Q: What does WC give for MgHgSi2O6 (R3)?
A: The volume is 9.9 Å³/atom.

Q: What does GGA-PBE give for monoclinic yttrium tantalate (P2_1/c, #14)?
A: The lowest optical phonon at the zone centre (negative if imaginary) is 54.91 cm⁻¹, the mean electronic relative permittivity is 4.955 and the long-wavelength refractive index (mean over directions) is 2.226.

Task: estimate the PBEsol+SOC result for rhombohedral Be2 I1 P1 (R3m, #160).
Answer: computed smallest direct gap 2.256 eV

Q: What does GGA-PBEsol give for the (11-20) face of rhombohedral Al2 N1 P1 (R3m, #160) (7.0 Å thick film)?
A: The electron affinity is 4.01 eV.